crystal, system, theory, remark, E_b/n relative to isolated adatoms (positive = attractive) [eV], energy per atom above the bulk-metal reference [eV], binding energy per atom relative to free atoms (positive = bound) [eV], energy required to break up into separate 2- and 2-atom clusters on the surface [eV]
Fe_4 on clean RuO2(110), "lowest form found, unreacted with the surface", DFT (PBEsol), the same calculation in r2SCAN+rVV10 missed its lab check; the slab's magnetism may be an artefact, 0.48, 0.88, 4.78, 0.97